Relaxed structures from a DFT study of a Ge vacancy near the interface of SiO2 on relaxed Si0.25Ge0.75(001)

They can include metastable forms and reference structures, such as a clean host or a free molecule. Learned potentials proposed many of the starting structures, and made any amorphous part.

A periodic cell (Ge69H4O72Si66, charge -1, net moment 1 μB), relaxed in r2SCAN:
211
Lattice="11.2212 0 0 0 11.2212 0 0.0683 0.5976 30.4881" pbc="T T T"
O 10.66 5.323 0.052
O 3.448 0.092 0.416
O 11.126 0.424 0.505
Ge 6.67 1.163 0.5
Ge 1.736 7.356 0.493
O 5.174 9.378 0.584
Si 4.861 4.859 0.727
Si 6.723 6.439 0.673
Si 9.614 4.305 0.8
Si 10.086 10.409 0.817
Si 0.68 1.714 1.252
Si 5.882 8.409 1.716
Si 2.695 0.51 1.861
Ge 5.731 2.96 1.912
Ge 2.961 5.763 1.906
Ge 0.155 8.655 1.895
Ge 8.362 0.203 2.028
Ge 8.394 5.762 2.232
Ge 1.43 4.101 2.991
Ge 10.032 1.712 3.09
Ge 4.244 1.623 3.321
Ge 4.374 7.238 3.261
Ge 7.108 9.808 3.296
Ge 1.645 10.017 3.268
Ge 9.973 7.231 3.358
Ge 7.117 4.211 3.527
Ge 0.09 0.161 4.628
Ge 0.178 5.642 4.574
Ge 5.664 11.299 4.642
Si 8.688 2.94 4.74
Si 2.878 3.048 4.676
Si 2.998 8.615 4.688
Ge 5.659 5.738 4.758
Si 8.564 8.578 4.758
Ge 7.189 1.498 6.009
Ge 1.519 1.588 6.043
Ge 1.546 7.151 5.99
Si 4.257 4.341 6.111
Si 9.978 4.374 6.092
Ge 7.147 7.16 6.099
Si 4.302 9.969 6.112
Si 9.943 9.978 6.077
Ge 5.732 2.943 7.427
Ge 0.115 8.558 7.443
Ge 2.908 0.151 7.482
Ge 0.111 2.967 7.491
Ge 8.553 5.734 7.497
Ge 2.902 5.758 7.492
Ge 5.706 8.583 7.492
Ge 8.55 11.335 7.493
Ge 4.309 1.573 8.912
Ge 9.914 1.567 8.925
Ge 1.512 4.348 8.937
Ge 7.132 4.319 8.916
Ge 4.284 7.186 8.923
Ge 9.911 7.186 8.925
Ge 1.518 9.946 8.923
Ge 7.128 9.957 8.932
Si 2.929 2.982 10.323
Si 8.537 2.955 10.33
Ge 0.062 5.727 10.342
Ge 5.676 5.736 10.316
Si 2.913 8.572 10.343
Si 8.504 8.578 10.325
Ge 0.084 11.351 10.349
Ge 5.7 11.367 10.346
Ge 1.53 1.595 11.729
Ge 7.14 1.589 11.742
Si 9.88 4.322 11.726
Si 4.269 4.358 11.717
Ge 1.499 7.147 11.718
Ge 7.088 7.178 11.712
Si 9.863 9.948 11.694
Si 4.293 9.954 11.708
Ge 5.705 3.043 13.118
Ge 8.478 5.721 13.097
Ge 11.222 8.53 13.062
Ge 5.637 8.563 13.15
Ge 8.533 11.348 13.146
Ge 2.951 11.369 13.11
Ge 0.072 2.991 13.163
Ge 2.872 5.703 13.166
Ge 1.428 9.949 14.397
Ge 4.376 1.6 14.537
Ge 9.858 7.088 14.543
Ge 9.886 1.591 14.599
Ge 7.045 4.463 14.634
Ge 4.177 7.181 14.604
Ge 7.123 9.917 14.559
Ge 1.473 4.335 14.691
Si 8.456 3.015 15.947
Si 8.52 8.52 15.945
Si 2.691 8.582 15.906
Ge 0.116 11.336 15.941
Si 2.905 2.856 16.002
Ge 5.79 11.372 15.977
Ge 0.042 5.81 16.127
Ge 5.608 5.912 16.11
Ge 3.806 10.361 17.012
Si 2.076 0.852 17.117
Si 10.324 9.515 17.115
Si 7.238 1.572 17.328
Si 4.29 4.281 17.32
Si 0.852 7.832 17.263
Ge 9.912 4.188 17.477
Si 7.065 7.38 17.465
H 10.927 3.138 17.956
O 8.457 0.938 18.27
O 3.348 5.113 18.43
O 7.741 6.242 18.406
Si 5.551 2.675 18.532
H 4.013 10.005 18.481
O 6.496 8.496 18.551
O 9.883 9.951 18.654
O 1.903 0.812 18.783
O 1.024 7.698 18.923
O 4.427 1.566 19.014
Si 8.876 5.459 19.245
Si 8.998 11.102 19.369
O 0.924 5.185 19.553
Si 2.971 1.591 19.723
Si 2.438 4.653 19.689
O 2.375 3.072 19.796
O 9.957 6.558 19.778
O 6.136 3.303 19.908
Si 0.341 6.644 19.948
Si 6.64 9.187 20.015
O 7.66 10.438 20.006
O 9.934 0.617 20.491
O 5.177 9.689 20.543
O 8.13 4.834 20.561
Si 6.646 4.345 21.01
O 3.003 5.192 21.089
O 5.585 5.563 21.111
O 7.196 8.148 21.148
O 3.143 1.051 21.223
O 0.702 6.98 21.481
O 3.928 7.574 21.486
Si 4.188 6.013 21.784
Si 4.398 9.075 21.84
Si 10.495 11.46 21.974
O 10.075 9.909 22.156
O 0.882 11.536 22.231
O 3.096 9.92 22.271
O 6.674 3.56 22.41
Si 2.494 11.427 22.429
Si 6.944 8.172 22.756
Si 0.416 6.705 23.044
O 5.534 8.959 23.018
O 9.734 1.169 23.059
O 6.872 6.644 23.268
O 10.939 5.276 23.357
O 4.09 5.703 23.373
Si 9.723 9.113 23.511
O 10.538 7.75 23.553
O 8.125 8.906 23.568
O 2.984 0.741 23.875
Si 6.392 3.143 23.942
O 1.785 6.852 23.884
O 4.981 2.4 24.177
O 7.508 2.038 24.306
Si 9.106 1.869 24.379
O 9.735 3.331 24.517
Si 3.103 6.214 24.569
Si 10.061 4.886 24.671
Si 7.128 5.991 24.735
O 6.463 4.512 24.82
O 10.213 9.946 24.772
O 8.725 5.786 24.864
Si 3.939 1.455 24.981
O 3.872 7.369 25.4
O 2.705 4.989 25.538
O 9.395 0.995 25.705
O 6.481 7.05 25.797
O 3 2.405 25.898
O 10.963 5.107 25.984
O 4.7 11.634 25.982
Si 10.231 10.886 26.057
O 0.544 11.29 26.355
Si 5.082 7.617 26.456
Si 3.103 3.849 26.619
O 5.065 9.185 26.886
O 4.608 4.129 27.127
O 9.624 10.065 27.314
Si 4.429 10.646 27.266
O 2.823 10.595 27.434
Si 10.722 5.133 27.577
Si 1.38 11.222 27.743
O 4.843 6.705 27.771
O 9.227 5.688 27.876
O 2.203 3.856 27.951
O 10.904 3.634 28.199
O 6.793 4.889 28.161
Si 5.207 5.176 28.198
O 0.58 6.176 28.2
O 1.361 1.463 28.403
Si 10.298 9.682 28.742
O 0.626 10.175 28.716
O 4.99 11.183 28.706
Si 1.083 3.009 28.767
Si 8.038 5.533 28.957
O 10.316 8.115 29.087
O 7.504 6.926 29.637
Si 0.212 7.006 29.561
H 7.388 2.271 29.703
O 4.597 4.95 29.669
O 9.505 10.493 29.883
O 8.549 4.531 30.129
H 2.749 8.969 30.338
Si 4.988 11.414 30.348
O 1.124 3.21 30.376

A periodic cell (Ge69H4O72Si66), relaxed in r2SCAN:
211
Lattice="11.2212 0 0 0 11.2212 0 0.0683 0.5976 30.4881" pbc="T T T"
O 11.103 0.34 0.317
O 3.458 0.104 0.356
Ge 6.627 1.195 0.478
Si 0.663 1.778 0.469
Ge 1.749 7.38 0.472
O 5.213 9.365 0.556
Si 9.827 4.195 0.686
Si 4.883 4.882 0.732
Si 6.841 6.385 0.704
Si 10.089 10.366 0.781
O 10.672 2.815 0.978
Si 2.601 0.687 1.679
Si 5.909 8.394 1.7
Ge 5.714 2.979 1.925
Ge 2.944 5.771 1.908
Ge 0.147 8.651 1.893
Ge 8.326 0.183 1.956
Ge 8.572 5.578 2.184
Ge 1.384 4.171 3.118
Ge 4.332 7.3 3.23
Ge 1.606 10.144 3.165
Ge 4.152 1.689 3.274
Ge 7.072 9.824 3.306
Ge 9.966 7.218 3.351
Ge 7.086 4.258 3.523
Ge 9.587 1.458 3.604
Ge 5.591 0.128 4.604
Si 2.959 8.723 4.637
Ge 0.144 0.197 4.702
Si 2.882 3.131 4.706
Ge 0.197 5.739 4.651
Ge 5.641 5.819 4.733
Si 8.556 8.595 4.736
Si 8.522 3.068 4.946
Ge 1.537 7.264 6.015
Ge 7.064 1.502 6.092
Ge 1.534 1.682 6.091
Si 4.265 4.41 6.123
Ge 7.13 7.209 6.106
Si 4.268 10.02 6.104
Si 9.901 10.001 6.099
Si 9.982 4.465 6.16
Ge 8.515 0.147 7.517
Ge 2.895 0.201 7.504
Ge 0.091 3.022 7.533
Ge 5.686 3.018 7.494
Ge 2.897 5.835 7.49
Ge 8.531 5.805 7.536
Ge 0.106 8.63 7.486
Ge 5.68 8.634 7.487
Ge 9.893 1.608 8.943
Ge 1.507 4.416 8.947
Ge 4.276 7.236 8.938
Ge 4.278 1.62 8.95
Ge 7.125 4.372 8.953
Ge 9.893 7.249 8.956
Ge 1.505 10.009 8.957
Ge 7.094 9.991 8.954
Si 2.904 3.038 10.347
Ge 5.66 5.785 10.338
Si 8.525 2.995 10.352
Ge 0.049 5.78 10.359
Si 2.902 8.62 10.357
Si 8.482 8.625 10.351
Ge 0.066 11.404 10.374
Ge 5.682 11.412 10.368
Si 4.258 4.401 11.736
Si 9.87 4.362 11.743
Ge 1.493 7.191 11.731
Ge 7.074 7.213 11.735
Si 4.277 9.995 11.728
Si 9.847 9.993 11.711
Ge 1.511 1.645 11.751
Ge 7.126 1.629 11.76
Ge 5.69 3.078 13.133
Ge 8.46 5.749 13.116
Ge 11.21 8.567 13.067
Ge 2.934 11.413 13.125
Ge 0.062 3.037 13.188
Ge 2.859 5.74 13.18
Ge 5.622 8.597 13.162
Ge 8.518 11.389 13.16
Ge 1.414 9.982 14.402
Ge 9.856 7.114 14.542
Ge 4.365 1.636 14.554
Ge 9.873 1.626 14.613
Ge 4.168 7.21 14.618
Ge 7.114 9.945 14.561
Ge 1.473 4.369 14.714
Ge 7.031 4.481 14.658
Si 8.517 8.542 15.93
Si 2.679 8.612 15.906
Ge 0.1 11.363 15.945
Si 2.904 2.89 16.031
Si 8.448 3.035 15.974
Ge 5.776 11.391 15.974
Ge 11.252 5.835 16.133
Ge 5.588 5.926 16.125
Ge 3.793 10.389 17.01
Si 2.061 0.875 17.115
Si 10.312 9.533 17.112
Si 7.225 1.569 17.334
Si 0.843 7.855 17.259
Si 4.287 4.305 17.377
Si 7.063 7.391 17.435
Ge 9.906 4.22 17.494
H 10.928 3.172 17.963
O 8.415 0.913 18.292
O 7.748 6.284 18.402
O 3.336 5.103 18.5
O 6.464 8.527 18.476
H 4.002 10.036 18.479
Si 5.556 2.672 18.551
O 9.871 9.948 18.651
O 1.879 0.811 18.776
O 1.018 7.72 18.912
O 4.389 1.597 18.999
Si 8.872 5.5 19.257
Si 8.973 11.078 19.387
O 0.906 5.217 19.594
Si 2.941 1.588 19.724
Si 2.401 4.638 19.743
O 2.31 3.055 19.825
O 9.951 6.595 19.801
O 6.218 3.195 19.935
Si 0.337 6.69 19.963
Si 6.61 9.146 19.971
O 7.655 10.377 20.029
O 9.916 0.598 20.5
O 5.15 9.641 20.511
O 8.124 4.852 20.556
Si 6.677 4.277 21.025
O 7.124 8.021 21.039
O 5.54 5.425 21.098
O 3.154 1.008 21.202
O 2.952 5.138 21.164
O 0.713 7.089 21.478
O 3.942 7.497 21.474
Si 4.184 5.936 21.805
Si 4.396 9.008 21.814
Si 10.512 11.434 21.969
O 10.076 9.89 22.153
O 0.903 11.483 22.207
O 3.107 9.865 22.262
O 6.783 3.501 22.428
Si 2.513 11.377 22.408
Si 6.916 8.027 22.651
Si 0.482 6.776 23.044
O 5.553 8.875 22.969
O 9.805 1.157 23.073
O 6.811 6.511 23.197
O 10.95 5.362 23.286
O 4.136 5.644 23.402
O 8.15 8.677 23.419
Si 9.695 9.077 23.486
O 10.715 7.868 23.676
O 3.014 0.706 23.848
O 1.864 6.827 23.865
Si 6.484 3.068 23.954
O 5.077 2.303 24.144
Si 9.216 1.884 24.392
O 7.607 1.985 24.369
O 9.783 3.377 24.417
Si 10.09 4.93 24.592
Si 3.153 6.183 24.585
Si 7.141 5.933 24.681
O 6.527 4.438 24.837
O 8.747 5.811 24.79
O 9.823 9.992 24.77
Si 3.99 1.408 24.941
O 3.915 7.342 25.418
O 2.742 4.981 25.58
O 6.523 7.005 25.744
O 9.632 1.117 25.759
O 3.084 2.4 25.842
O 10.994 5.142 25.909
Si 10.203 10.852 26.038
O 4.698 11.573 25.967
O 0.591 10.909 26.205
Si 5.152 7.579 26.439
Si 3.177 3.813 26.612
O 5.158 9.145 26.877
O 4.672 4.106 27.14
Si 4.461 10.576 27.24
O 9.579 10.116 27.343
O 2.859 10.427 27.427
Si 10.782 5.134 27.5
Si 1.391 11.039 27.609
O 9.285 5.664 27.849
O 4.952 6.68 27.772
O 2.284 3.754 27.957
O 1.327 1.36 28.055
O 10.969 3.624 28.102
O 0.646 6.175 28.126
O 6.856 4.814 28.215
Si 5.276 5.15 28.209
Si 1.103 2.859 28.629
Si 10.272 9.646 28.729
O 0.602 10.143 28.706
O 5 11.157 28.678
Si 8.124 5.472 28.954
O 10.329 8.066 29.035
Si 0.278 7.005 29.485
H 7.396 2.3 29.71
O 4.635 4.96 29.678
O 7.587 6.854 29.659
O 9.45 10.373 29.915
O 8.709 4.456 30.087
Si 4.995 11.392 30.31
H 2.778 9.012 30.375
O 10.891 5.869 30.481

A periodic cell (Ge69H4O72Si66), relaxed in r2SCAN:
211
Lattice="11.2212 0 0 0 11.2212 0 0.0683 0.5976 30.4881" pbc="T T T"
O 10.689 5.162 0.247
O 3.463 0.071 0.396
O 11.161 0.29 0.416
Ge 6.649 1.165 0.412
Ge 1.718 7.307 0.523
O 5.193 9.372 0.53
Si 4.825 4.868 0.744
Si 6.713 6.439 0.697
Si 10.062 10.339 0.78
Si 9.533 4.291 1.014
Si 0.731 1.559 1.121
Si 5.903 8.461 1.7
Si 2.738 0.485 1.843
Ge 8.387 0.315 1.933
Ge 5.728 2.963 1.875
Ge 0.139 8.633 1.901
Ge 2.966 5.789 1.963
Ge 8.347 5.844 2.309
Ge 9.983 2.167 2.639
Ge 1.401 4.187 3.054
Ge 7.132 9.923 3.249
Ge 1.621 10.048 3.228
Ge 4.229 1.675 3.309
Ge 4.363 7.321 3.255
Ge 9.965 7.28 3.407
Ge 7.049 4.263 3.534
Ge 5.663 0.141 4.623
Ge 0.137 0.284 4.588
Ge 0.187 5.723 4.627
Si 8.697 3.01 4.693
Si 2.889 3.125 4.676
Si 2.985 8.681 4.711
Si 8.55 8.675 4.743
Ge 5.625 5.835 4.781
Ge 7.204 1.556 5.974
Ge 1.533 1.679 6.042
Ge 1.545 7.229 6.015
Si 9.932 10.094 6.031
Si 4.258 4.408 6.119
Si 9.98 4.425 6.085
Ge 7.15 7.238 6.09
Si 4.306 10.037 6.101
Ge 5.751 3.01 7.414
Ge 0.123 8.66 7.431
Ge 2.91 0.2 7.485
Ge 8.546 0.182 7.491
Ge 0.108 3.027 7.501
Ge 2.899 5.819 7.51
Ge 8.546 5.794 7.485
Ge 5.702 8.641 7.494
Ge 4.316 1.639 8.898
Ge 9.914 1.623 8.927
Ge 1.508 4.408 8.945
Ge 7.136 4.38 8.914
Ge 4.286 7.243 8.927
Ge 9.908 7.259 8.899
Ge 1.519 10.014 8.932
Ge 7.122 10.017 8.926
Si 2.931 3.035 10.32
Si 8.537 3.01 10.328
Ge 0.057 5.795 10.335
Ge 5.677 5.789 10.319
Si 2.912 8.623 10.347
Si 8.499 8.63 10.317
Ge 5.695 11.42 10.342
Ge 0.083 11.41 10.357
Ge 1.536 1.645 11.732
Ge 7.139 1.639 11.737
Si 4.27 4.406 11.716
Si 9.878 4.378 11.72
Ge 1.5 7.195 11.718
Ge 7.09 7.226 11.712
Si 4.293 10.002 11.708
Si 9.864 9.992 11.687
Ge 5.703 3.084 13.115
Ge 8.476 5.763 13.1
Ge 11.218 8.571 13.059
Ge 2.949 11.409 13.115
Ge 8.53 11.389 13.136
Ge 0.074 3.042 13.159
Ge 2.871 5.743 13.164
Ge 5.635 8.604 13.15
Ge 1.429 9.976 14.396
Ge 4.38 1.636 14.536
Ge 9.863 7.124 14.542
Ge 9.888 1.625 14.588
Ge 7.047 4.492 14.634
Ge 4.178 7.213 14.605
Ge 7.13 9.953 14.553
Ge 1.476 4.373 14.693
Si 8.459 3.038 15.944
Si 2.688 8.606 15.908
Si 8.523 8.55 15.939
Ge 0.111 11.361 15.931
Si 2.905 2.884 15.998
Ge 5.795 11.403 15.969
Ge 0.042 5.84 16.128
Ge 5.607 5.932 16.106
Ge 3.814 10.386 16.997
Si 2.075 0.868 17.097
Si 10.326 9.539 17.118
Si 7.247 1.59 17.331
Si 4.297 4.295 17.321
Si 0.853 7.853 17.282
Ge 9.919 4.206 17.468
Si 7.071 7.394 17.451
H 10.939 3.153 17.93
O 8.454 0.951 18.28
O 3.362 5.117 18.439
O 7.76 6.262 18.385
Si 5.549 2.676 18.528
O 6.489 8.504 18.529
H 4.025 10.033 18.465
O 9.885 9.972 18.653
O 1.897 0.798 18.759
O 1.018 7.702 18.939
O 4.419 1.562 18.98
Si 8.877 5.467 19.237
Si 8.988 11.108 19.38
O 0.932 5.179 19.526
Si 2.966 1.575 19.701
Si 2.439 4.634 19.682
O 2.362 3.053 19.761
O 9.963 6.55 19.788
O 6.116 3.284 19.917
Si 0.347 6.628 19.956
Si 6.635 9.175 20.003
O 7.651 10.429 20
O 9.91 0.611 20.517
O 8.12 4.825 20.534
O 5.172 9.67 20.532
Si 6.65 4.323 21.012
O 3.002 5.136 21.096
O 5.584 5.533 21.133
O 7.189 8.119 21.12
O 3.145 1.024 21.194
O 3.903 7.54 21.425
O 0.718 6.907 21.498
Si 4.174 5.989 21.773
Si 4.383 9.031 21.811
Si 10.496 11.427 21.985
O 10.096 9.868 22.149
O 3.088 9.885 22.244
O 0.885 11.512 22.205
O 6.729 3.522 22.402
Si 2.494 11.394 22.397
Si 6.939 8.128 22.729
O 5.509 8.876 22.995
O 9.754 1.112 23.102
Si 0.404 6.644 23.059
O 6.925 6.599 23.246
O 10.976 5.197 23.411
O 4.075 5.723 23.369
O 10.463 7.653 23.498
O 8.102 8.901 23.532
Si 9.707 9.052 23.481
O 2.984 0.707 23.843
Si 6.419 3.101 23.927
O 1.759 6.85 23.92
O 5.025 2.317 24.127
O 7.558 2.042 24.343
Si 9.143 1.798 24.437
O 9.845 3.224 24.639
Si 3.093 6.207 24.575
Si 10.093 4.804 24.72
Si 7.139 5.931 24.711
O 6.42 4.477 24.799
O 10.219 9.829 24.769
Si 3.959 1.406 24.935
O 8.723 5.659 24.87
O 3.876 7.333 25.434
O 2.71 4.962 25.528
O 9.368 0.857 25.736
O 6.504 6.999 25.771
O 3.05 2.38 25.852
O 4.683 11.567 25.944
O 10.955 5.108 26.049
Si 10.216 10.748 26.066
Si 5.12 7.573 26.449
O 0.526 11.165 26.365
Si 3.121 3.812 26.589
O 5.117 9.143 26.873
O 4.601 4.117 27.155
Si 4.429 10.582 27.226
O 9.637 9.883 27.316
O 2.827 10.463 27.414
Si 10.702 5.003 27.633
Si 1.382 11.083 27.735
O 4.924 6.683 27.787
O 2.188 3.763 27.897
O 9.206 5.523 27.98
O 10.89 3.466 28.156
Si 5.19 5.148 28.244
O 6.759 4.765 28.335
O 1.401 1.334 28.383
O 0.55 5.991 28.355
Si 1.095 2.884 28.697
O 0.625 10.04 28.721
O 4.972 11.165 28.658
Si 10.301 9.527 28.754
Si 8.031 5.412 29.076
O 10.312 7.97 29.18
H 7.307 2.312 29.605
O 4.496 4.997 29.694
Si 0.183 6.847 29.69
O 7.535 6.847 29.698
O 9.489 10.364 29.872
O 1.147 3.115 30.309
O 8.56 4.452 30.294
H 2.697 8.903 30.3
Si 4.991 11.403 30.287

A periodic cell (Ge69H4O72Si66), relaxed in r2SCAN:
211
Lattice="11.2212 0 0 0 11.2212 0 0.0683 0.5976 30.4881" pbc="T T T"
O 0.385 0.103 0.295
Si 1.841 0.86 0.357
Ge 6.479 1.178 0.421
O 10.661 5.117 0.376
O 4.931 9.47 0.599
Si 4.787 4.887 0.744
Si 6.645 6.484 0.714
Ge 1.656 7.307 0.656
Si 10.295 10.426 0.752
Si 9.482 4.263 1.144
Si 5.747 8.519 1.681
Ge 8.404 0.32 1.806
Ge 5.675 3.013 1.931
Ge 2.938 5.749 2.006
Ge 0.173 8.74 2.038
Ge 8.279 5.894 2.354
Si 2.213 1.288 2.569
Ge 9.677 2.102 2.988
Ge 7.128 9.932 3.187
Ge 1.613 4.063 3.309
Ge 4.24 7.391 3.315
Ge 9.939 7.314 3.446
Ge 1.476 10.32 3.431
Ge 4.301 1.809 3.539
Ge 6.922 4.387 3.63
Ge 11.087 0.501 4.645
Ge 5.676 0.129 4.671
Ge 0.093 5.662 4.661
Si 2.877 8.816 4.743
Si 8.453 3.078 4.835
Si 8.507 8.718 4.77
Ge 5.522 5.941 4.853
Si 3.016 3.179 5.011
Ge 1.477 7.263 6.018
Ge 7.066 1.602 6.118
Ge 1.452 1.721 6.139
Ge 7.099 7.304 6.137
Si 9.807 10.183 6.103
Si 9.864 4.437 6.162
Si 4.268 10.07 6.155
Si 4.266 4.57 6.355
Ge 0.025 8.708 7.432
Ge 2.852 0.241 7.525
Ge 8.49 5.857 7.539
Ge 8.448 0.244 7.59
Ge 0.038 3.085 7.573
Ge 5.688 3.062 7.565
Ge 2.812 5.941 7.622
Ge 5.655 8.692 7.551
Ge 9.848 7.317 8.946
Ge 4.227 1.679 8.975
Ge 9.866 1.663 8.995
Ge 7.118 4.427 8.998
Ge 1.432 4.471 9.008
Ge 4.247 7.319 9.011
Ge 1.474 10.025 8.952
Ge 7.049 10.066 9.007
Ge 0.045 0.21 10.382
Ge 5.624 0.249 10.405
Si 2.858 3.083 10.373
Si 8.508 3.053 10.398
Ge 5.631 5.826 10.368
Ge 11.21 5.853 10.388
Si 2.865 8.682 10.406
Si 8.443 8.674 10.367
Si 9.825 10.027 11.719
Ge 1.487 1.674 11.773
Ge 7.095 1.677 11.777
Si 4.227 4.437 11.753
Si 9.842 4.42 11.783
Ge 1.462 7.233 11.752
Ge 7.048 7.255 11.758
Si 4.242 10.05 11.771
Ge 5.662 3.117 13.15
Ge 8.429 5.793 13.149
Ge 11.186 8.607 13.079
Ge 0.041 3.072 13.201
Ge 2.833 5.776 13.188
Ge 5.596 8.635 13.182
Ge 8.494 11.425 13.159
Ge 2.907 11.455 13.166
Ge 1.393 10.004 14.422
Ge 9.855 1.649 14.611
Ge 4.356 1.667 14.578
Ge 4.145 7.236 14.626
Ge 9.85 7.152 14.553
Ge 7.108 9.975 14.565
Ge 1.468 4.395 14.721
Ge 7.007 4.505 14.675
Si 2.662 8.629 15.921
Si 8.521 8.581 15.934
Ge 0.076 11.386 15.949
Si 2.89 2.914 16.043
Si 8.434 3.047 15.972
Ge 5.777 11.413 15.985
Ge 5.564 5.95 16.127
Ge 11.251 5.865 16.13
Ge 3.788 10.407 17.004
Si 2.045 0.885 17.099
Si 10.319 9.556 17.136
Si 0.841 7.868 17.292
Si 7.236 1.578 17.35
Si 4.281 4.32 17.381
Si 7.059 7.414 17.398
Ge 9.911 4.235 17.459
H 10.929 3.188 17.936
O 8.411 0.931 18.336
O 7.748 6.306 18.362
O 6.468 8.565 18.427
Si 5.551 2.675 18.536
O 3.32 5.09 18.514
H 3.988 10.062 18.475
O 9.909 9.988 18.677
O 1.863 0.784 18.759
O 4.367 1.602 18.937
O 1.024 7.704 18.945
Si 8.875 5.511 19.198
Si 8.99 11.095 19.421
O 0.891 5.188 19.596
Si 2.936 1.562 19.693
Si 2.38 4.597 19.74
O 2.278 3.015 19.815
O 9.944 6.601 19.768
O 6.195 3.146 19.947
Si 6.63 9.138 19.935
Si 0.325 6.66 19.973
O 7.694 10.347 20.05
O 8.138 4.824 20.476
O 5.189 9.669 20.482
O 9.908 0.607 20.56
Si 6.712 4.25 20.986
O 7.099 7.948 20.951
O 5.573 5.399 21.055
O 3.201 0.958 21.151
O 2.964 5.064 21.163
O 3.915 7.468 21.179
O 0.661 6.986 21.513
Si 4.193 5.952 21.672
Si 4.375 8.934 21.687
Si 10.556 11.42 22.003
O 3.087 9.78 22.154
O 10.142 9.871 22.185
O 0.951 11.47 22.169
Si 2.555 11.309 22.34
O 6.923 3.485 22.384
Si 6.901 7.931 22.565
O 5.471 8.665 22.88
O 6.97 6.424 23.136
Si 0.458 6.738 23.093
O 9.909 1.119 23.163
O 4.2 5.856 23.283
O 8.073 8.731 23.283
O 11.066 5.29 23.489
Si 9.631 9.032 23.454
O 10.581 7.766 23.649
O 3.11 0.585 23.776
O 1.868 6.947 23.85
Si 6.577 3.015 23.884
O 5.222 2.147 23.95
O 7.743 2.033 24.403
Si 9.336 1.821 24.504
Si 3.189 6.269 24.479
Si 7.174 5.837 24.638
O 10.024 3.257 24.654
Si 4.129 1.316 24.803
O 6.459 4.381 24.769
Si 10.178 4.844 24.773
O 9.682 9.869 24.793
O 8.757 5.616 24.851
O 2.823 4.94 25.306
O 3.923 7.335 25.437
O 3.27 2.371 25.659
O 6.543 6.927 25.668
O 9.643 0.958 25.846
O 4.835 11.516 25.858
O 0.59 10.679 26.096
Si 10.188 10.669 26.053
O 10.957 5.167 26.151
Si 3.211 3.805 26.374
Si 5.21 7.536 26.398
O 5.274 9.106 26.788
O 4.587 4.148 27.144
Si 4.552 10.524 27.122
O 2.942 10.385 27.248
O 9.649 9.886 27.371
O 2.071 3.714 27.484
Si 1.435 10.873 27.467
Si 10.717 4.977 27.733
O 5.025 6.686 27.762
O 1.261 1.208 27.875
O 9.213 5.463 28.101
O 10.909 3.425 28.221
Si 5.194 5.15 28.25
Si 1.159 2.742 28.37
O 6.747 4.715 28.41
O 0.554 5.943 28.502
O 0.744 9.914 28.585
O 5.08 11.072 28.57
Si 10.394 9.502 28.76
Si 8.012 5.363 29.17
O 10.319 7.96 29.251
H 7.052 2.388 29.604
O 4.452 5.043 29.684
O 7.512 6.816 29.747
Si 0.147 6.815 29.816
O 1.698 2.767 29.896
O 9.688 10.426 29.878
Si 4.797 11.404 30.161
O 3.205 0.605 30.274
O 8.517 4.416 30.414
H 2.706 8.796 30.386
